Calculated properties

Compound, Space group, Case, Method, Remark, Result
"sphalerite-type ZnO with Na and Y occupying 16.7% and 16.7% of the cation sublattice, respectively", -, "stress-free, one quasi-random Zn32Na8Y8O48 cell", HSE06 on r2SCAN+rVV10 geometries, this method missed its lab check, calculated E_g (counting any defect levels) 2.94 eV
ferroelectric orthorhombic HfO2, -, "zirconium-for-hafnium substitution adjacent to an interstitial hydrogen atom, charge -1, C1 symmetry, local vibrational mode: the 2nd highest of 3", RPBE at r2SCAN's lattice, -, harmonic vibrational frequency 1323 cm^-1
α-cristobalite SiO2(101) with single silanols (one OH per surface Si) at 4.9 per nm², -, "reaction O-Ni(C5H5)* + H2O + H2O → O-Ni(OH)* + CpH + H2O (co-reactant's ligand exchange; following O-H* + NiCp2 → O-Ni(C5H5)* + CpH; the grafted Ni is bonded to one O of the surface), 1.63 nm² cell", r2SCAN+rVV10, -, "TS bond length r(Ni–C), longest of 5 bonds broken in the reaction 2.26 angstrom; minimum possible magnitude of the imaginary frequency at the saddle point 1118 cm^-1"
non-crystalline In–Ga–Zn oxide with [In]:[Ga]:[Zn] = 1:2:1, -, "O atom (bonded to 2 In, 1 Ga and 1 Zn; 2.90 Å from the defect) at an O vacancy (charge 0; the missing O was bonded to 1 In and 2 Zn; nearest metals Zn at 1.6 Å, In at 1.6 Å, Zn at 1.9 Å, Ga at 3.4 Å and Ga at 3.6 Å)", DFT-r2SCAN, not checked against measurements; a learned potential made the glass; with the core hole its sign may differ, initial-state chemical shift of the O 1s binding energy from its mean in the defect-free film 0.03 eV; initial-state O 1s core-level shift (CLS) from the same atom's binding energy in the pristine structure 0.01 eV
the gas-phase ion-pair formation e⁻ + SnH3(OSiMe3) → SnH3⁻ + OSiMe3⁺ (rearranged) + e⁻, -, -, CCSD(T)//ωB97X-D3(BJ), not checked against measurements, thermochemical threshold E_th(0 K) 8.30 eV
"4H-SiC:Be (P63mc, [Be] = 1.3×10²¹ cm⁻³, 2.78% of C sites)", -, "periodic array of neutral dopants, site beside 4 Si (quasi-cubic), at the undoped r2SCAN lattice, site symmetry 3m, no spin-orbit coupling", LAK on r2SCAN geometries, "not checked against measurements; another form is close in energy, and other methods may prefer it; the valence band edge is ill-defined", "calculated centroid of the second-lowest minority-spin impurity band in the band gap, measured from the valence band maximum 1.35 eV; calculated minimum of the second-lowest minority-spin dopant-induced band in the gap relative to the valence band maximum 1.03 eV; calculated top of the second-lowest minority-spin impurity band in the band gap, measured from the valence-band maximum 2.02 eV; band filling of the second-lowest minority-channel impurity band inside the gap 5 %; share of the second-lowest minority-spin impurity band in the gap residing on Be 26 %; proportion of the second-lowest in-gap impurity band localised on the neighbours of Be (minority spin) 36 %"
orthorhombic Hf0.5Zr0.5O2 between W(001) electrodes with 6.0 more O per nm², -, O atom (bonded to 1 W at 2.03 Å and 2 Zr at 2.12 to 2.15 Å; 3.1 Å from the defect's centre; 2.2 Å into the orthorhombic Hf0.5Zr0.5O2 from the electrode's outer plane that the polarization points towards) at N on O's site (in the electrode's outer plane that the polarization points towards) in a stack, LAK ΔSCF on r2SCAN geometries, "atoms' shifts narrowly missed their lab check; one small model of the interface; the stack has a lower, rebuilt form; includes a wider rearrangement of the stack; atoms move off their sites; the oxide's binding energies are probably too high", "O 1s core-electron binding energy (CEBE) from the Fermi level, with one-line calibration to experiment 530.60 eV"
amorphous GeS2, -, "reaction Ge-S + H2 → Ge-H + H-S of one molecule with one Ge-S bond, at one 2.14 Å bond picked for a low product, with the attacked Ge bonded to 3 S, and the leaving S to 2 Ge at an angle of 104° to the bond, in the product", r2SCAN+rVV10, a learned potential made the glass; the attacked bond doesn't fully break, internuclear distance r between the attacked germanium and the leaving sulfur 2.35 angstrom; Ge–H distance (attacked atom to the molecule's attacking atom) 1.53 angstrom; distance between the molecule's attacking and transferred hydrogen atoms 3.09 angstrom; separation between the departing sulfur and the hydrogen being transferred 1.37 angstrom
amorphous In-Zn oxide (In:Zn = 2:1), -, "Zn atom (neighbours O at 1.90, 1.90 and 1.96 Å; nearest metal Zn at 2.95 Å; 2.38 Å from the defect) at an O vacancy (charge +2; the missing O was bonded to 2 In and 1 Zn; nearest metals In at 2.1 Å, Zn at 2.4 Å, In at 3.0 Å, Zn at 3.0 Å and In at 3.2 Å)", HSE06 on r2SCAN geometries, such values missed their lab check; a learned potential made the glass; includes a lasting rearrangement of the glass, ⁶⁷Zn C_Q 47.9 MHz; asymmetry parameter η of the electric field gradient tensor 0.56
surface-fluorinated bixbyite In2O3(111) (3.4 F_br/nm²), -, "surface In atom (bonded to 5 O, and to O of the adsorbate; 1.5 Å below the adsorbate-free surface's top heavy atom) beside reacted acetylacetone (enol) (split into C5H7O2 (on In) and H (on O)), coverage 0.56 per nm²", r2SCAN+rVV10, other products may be lower, shortest In–O bond 2.06 angstrom; largest bond length d(In–O) 2.37 angstrom; indium–oxygen bond distance to the adsorbate 2.16 angstrom
CdMg3Te4, P-43m, "interstitial molybdenum atom, an ordered alloy", r2SCAN+rVV10, the spin is unsure; a lower state may be missing, "unpaired electron count at charge +3 3; unpaired electron count at charge +2 4; unpaired electron count at charge +1 5; unpaired electron count at charge 0 4; local magnetic moment on the Mo atom in charge state +3, within its PAW sphere 2.64 Bohr magnetons; local magnetic moment on the Mo atom in charge state +2, within its PAW sphere 3.26 Bohr magnetons"
silylation channel of the gas-phase MoBr4 + SiHCl3 reaction leading to Mo(SiCl3)Br3 + HBr, -, -, PBE0-D3(BJ)//ωB97X-D3(BJ), not checked against measurements, Δ_rH(298 K) 74.4 kJ/mol
non-crystalline In–Ga–Zn oxide with [In]:[Ga]:[Zn] = 4:1:1, -, "O atom (bonded to 2 In and 1 Ga; 2.73 Å from the defect) at an O vacancy with one H 3.5 Å away (charge -1; as H on metal; the missing O was bonded to 2 In and 1 Ga; the metals nearest to the vacant site are In at 1.7 Å, In at 1.8 Å, In at 2.1 Å, In at 3.0 Å and In at 3.6 Å)", HSE06 on r2SCAN geometries, "such values missed their lab check; a learned potential made the glass; it may ionize in a larger cell; metals trap two of the electrons, and in HSE06 such forms are almost never as stable as charge +1", NQCC C_Q for ¹⁷O -3.78 MHz
clean GaAs(111)A-(2×2) surface, -, "reaction AsH3(g) → AsH2* + H* (dissociative adsorption; AsH2 goes to the Ga atom and H to the As atom) at two bonded surface atoms (bare Ga and bare As), 1.66 nm² cell", RPBE//r2SCAN+rVV10, r2SCAN+rVV10 missed its lab check on barriers, "transition-state energy relative to the adsorbed state 1.12 eV; relative energy of the transition state (zero = separated reactants) 1.16 eV; reverse activation energy 1.13 eV; E_a,overall (largest energy increase from any state to a later one) 1.16 eV"
stibnite Sb2S3, -, "barium-for-antimony substitution, on the 4c site with 6 S neighbours at a mean 2.84 Å", r2SCAN+rVV10, -, Bader charge on Ba for defect charge state q = +1 1.47 e; Bader charge on Ba for defect charge state q = -1 1.47 e
Fe on Ga's site with added H near the interface of amorphous SiO2 on amorphous InGaZnO4, -, 2.6 Å into the amorphous InGaZnO4 from interface 1, DFT-HSE06, one site in one model; this method missed its lab check, "isotropic 57Fe hyperfine splitting constant of the atom bearing the most spin density, in the +1 charge state -20.5 MHz"